Computed values

r2SCAN meta-GGA gives P on Ga's site in CuAu-ordered GaAlAs2 (P-4m2) (an ordered alloy) a distance from the P atom to its nearest neighbour, As (charge 0) of 2.35 Å, a displacement of the P atom from the lattice site (charge 0) of 1.36 Å, a distance from the P atom to its nearest neighbour, As (charge -1) of 2.38 Å and a displacement of the P atom from the lattice site (charge -1) of 1.16 Å.
DD-RSH-CAM predicts that a phosphorus interstitial defect in zinc-blende InAs has a distance from the P atom to its nearest neighbour, As (charge +1) of 2.31 Å.
HSE06 hybrid DFT predicts that a phosphorus interstitial defect in zinc-blende AlAs (remark: the guest may have taken a host atom's site) has a distance from the P atom to its nearest neighbour, As (charge +1) of 2.31 Å.